Computed values

orthorhombic Ti₄NiAl₇ [Immm, #71], (001) facet, film 6.0 angstroms in thickness
functional: r2SCAN meta-GGA
DOS near EF (about ±0.2 eV): 0.882 states/eV per atom

monoclinic ordered GaTe₀.₅S₀.₅ [Cm, #8], Hg-on-Ga substitution (Hg_Ga) (site 1 of 6), 1-in-18 replacement
functional: DFT-LDA
calculated maximum bandgap in the neighbourhood of the Fermi energy: 0.769 eV
calculated energy separation between the highest filled and lowest empty states: 0.000 eV

tetragonal SiS₂, Fe-on-Si substitution (Fe_Si), 12.5% Fe doping
functional: WC
total magnetization of the cell: 4 μB
maximum local spin moment: 3.050 μB

rhombohedral Sn₂Si₇C [R3m, #160], B-on-C substitution (B_C), 1-in-4 replacement
functional: DFT (PBEsol)
DOS near EF (about ±0.4 eV): 0.086 states/eV per atom

monoclinic Fe₅Rh [C2/m, #12]
functional: r2SCAN meta-GGA
shortest interatomic distance: 2.467 Å

hexagonal Ba₂PtCuSb₂ [P6̄m2, #187], Ge-on-Sb substitution (Ge_Sb) (next to 3 Pt), 1-in-8 replacement
functional: MACE-MPA-0 (machine-learned potential)
ΔE_sub: 0.5 eV

cubic BaSnF₆ [Fm3̄m, #225], neutral Cu interstitial defect (Cuᵢ), 32-atom supercell
functional: optB86b-vdW
total magnetization of the cell: 1 μB
maximum local spin moment: 0.303 μB

monoclinic CdPSe₂S [C2/m, #12], two-dimensional (2D) nanosheet, layer count 1
functional: DFT-LDA
conduction band minimum below the vacuum level: 4.3 eV

hexagonal ordered BaAgAs₀.₅Sb₀.₅ [P6̄m2, #187], (112̄0) facet, film 4.7 angstroms in thickness
functional: HSE06 hybrid DFT
calculated direct band gap: 1.423 eV

tetragonal ScPd₇As₂ [I4/mmm, #139], (100) facet, film 8.0 angstroms in thickness
functional: PET-OMat-S (machine-learned potential)
surface energy γ: 1.2 J m-2

ceria (CeO₂) [Fm3̄m, #225], neutral O interstitial (Oᵢ), 48-atom supercell
functional: HSE06 hybrid DFT
calculated maximum bandgap in the neighbourhood of the Fermi energy: 3.421 eV
calculated energy separation between the highest filled and lowest empty states: 3.421 eV
measured: undoped CeO2 (Fm-3m): band gap = 3.2 eV (bulk)

trigonal Zr₈In₂C₃N₃ [P3̄m1, #164]
functional: MN15-L
DOS near EF (about ±0.4 eV): 0.260 states/eV per atom